Sr$_{3}$MnFeO$_{7}$ in I4mm, N-for-O substitution (N$_\text{O}$) (next to 1 Fe and 1 Mn), sublattice concentration 1/28 | r2SCAN (remark: doubtful) | net magnetic moment of the simulation cell (spin only) 26.83 μ_B
Na3LiI4 in Cmmm, Cd substituting for Na (site 2 of 2), 1 in 12 | r2SCAN | net magnetic moment of the simulation cell (spin only) 1 μ_B | largest single-site spin moment (m$_{max}$) 0.496 μ_B